{"compound": "lead lanthanum sulfide (Pb2LaS3)", "space_group": "P-3m1, #164", "method": "WC", "mean density of states in a window of roughly ±0.2 eV centred on EF [states/eV per atom]": 0.588}